Calculated properties

HSE06 run on InAl4P5 [I-4m2] finished: calculated largest energy gap near the Fermi level = 2.198 eV, calculated highest occupied to lowest unoccupied eigenvalue gap = 2.198 eV
AM05 run on Fe₃Co₃Ni [P1, #1] finished: DOS near EF (about ±0.4 eV) = 1.034 states/eV per atom, electron spin polarization in an energy window around EF = -54.73 %, highest spin magnetic moment among all atomic sites = 2.564 μB
LDA run on Li2In2SiS6 [Cc], neutral S vacancy (site 6 of 6), 44-atom cell finished: calculated largest energy gap near the Fermi level = 1.866 eV, calculated highest occupied to lowest unoccupied eigenvalue gap = 1.866 eV [measured: undoped Li2In2SiS6 (Cc): band gap = 3.61 eV]
PBEsol run on Ra₂SrCd₆As₆ [P3̄1m, #162] finished: V/N = 27.0 Å³ per atom